crystal	system	method	remark	result
substitutional F at a top-layer Si site of the Si-terminated tetragonal MoSi₂(112) surface	F relaxes off the site	rev-vdW-DF2	this method missed its lab check on pure metals	formation energy of substitutional F on the Si site relative to HF(g) − 1/2 H₂(g) and Si(s) -0.12 eV; ΔE_seg (this site minus the equivalent site at 4.4 Å depth) -3.47 eV
Si-terminated C54-TiSi₂(111) with one Ti atom 1.8 Å below the surface replaced by Hf	axes a < b < c	rev-vdW-DF2	this method missed its lab check on pure metals; the clean surface is partly reconstructed	substitutional energy of Hf at the Ti site (μ_Hf and μ_Ti from the pure solids) -0.06 eV; ΔE_seg (this site minus the equivalent site at 4.7 Å depth) -0.40 eV
carbon incorporated at one Al lattice site 5.8 Å beneath the RuAl(100) surface (Al-terminated)	C relaxes off the site	r²SCAN+rVV10 on rescaled rev-vdW-DF2 geometries	the same calculation in rev-vdW-DF2 missed its lab check on pure metals	formation energy of substitutional C at the Al site with respect to CH₄(g) − 2 H₂(g) and Al(s) 5.26 eV
substitutional Ti atom in the top layer of Mo(100)	-	r²SCAN+rVV10 on rescaled rev-vdW-DF2 geometries	the same calculation in rev-vdW-DF2 missed its lab check on pure metals; a whole plane shifted sideways, so it may depend on the slab's size	substitutional energy of Ti at the Mo site (μ_Ti and μ_Mo from the pure solids) -1.05 eV; ΔE_seg (this site minus the equivalent site at 4.6 Å depth) -0.50 eV
substitutional Ni atom in the top layer of Rh(110)	-	r²SCAN+rVV10 on rescaled rev-vdW-DF2 geometries	the same calculation in rev-vdW-DF2 missed its lab check on pure metals	energy of substituting an atom from ferromagnetic solid nickel for rhodium, with the removed atom going to solid rhodium -0.02 eV; ΔE_seg (this site minus the equivalent site at 5.2 Å depth) -0.22 eV
substitutional Al atom in the top layer of W(110)	-	BEEF-vdW on rescaled rev-vdW-DF2 geometries	the same calculation in rev-vdW-DF2 missed its lab check on pure metals	substitutional energy of Al at the W site (μ_Al and μ_W from the pure solids) -1.01 eV; ΔE_seg (this site minus the equivalent site at 4.4 Å depth) -1.09 eV
substitutional Cu atom in the top layer of Al(111)	-	r²SCAN+rVV10 on rescaled rev-vdW-DF2 geometries	the same calculation in rev-vdW-DF2 missed its lab check on pure metals	substitutional energy of Cu at the Al site (μ_Cu and μ_Al from the pure solids) 0.01 eV; ΔE_seg (this site minus the equivalent site at 4.7 Å depth) 0.02 eV
silver incorporated at one Si lattice site 2.7 Å beneath the IrSi(011) surface (Si-terminated)	axes b < a < c	rev-vdW-DF2	this method missed its lab check on pure metals	substitutional energy of Ag at the Si site (μ_Ag and μ_Si from the pure solids) 3.56 eV